rock-salt CaS (Fm-3m), electrons; r²SCAN+SOC; 300 K Seebeck coefficient when doped to 1e+18 carriers per cubic centimeter: -502 μV K⁻¹; 300 K Seebeck coefficient when doped to 1e+19 carriers per cubic centimeter: -306 μV K⁻¹; 300 K Seebeck coefficient when doped to 1e+20 carriers per cubic centimeter: -130 μV K⁻¹; 300 K Seebeck coefficient when doped to 1e+21 carriers per cubic centimeter: -33 μV K⁻¹
AsP5 (Cm); r²SCAN+rVV10 and r²SCAN (remark: signs depend on the cell's orientation); d31 coefficient: -1.0 pC/N; d32 coefficient: 0.4 pC/N; d33 coefficient: 1.4 pC/N; d35 coefficient: -0.2 pC/N
Y5Ge3 (P63/mcm), temp. 300 K; r²SCAN; cubic-to-harmonic force ratio in percent at classical thermal displacements: 15; percentage share of four-phonon interactions in the scattering of heat-conducting phonons: 10; 100 × κ_C/(κ_P + κ_C): 6
Ag3AsO4 (C2/c); r²SCAN; formation energy relative to the convex hull: 0.0 meV per atom; cohesive energy: 3.61 eV per atom; density ρ: 6.54 g/cm^3; vs experimental value: Ag3AsO4 (P-43n): density = 6.657 g/cm³ (298 K)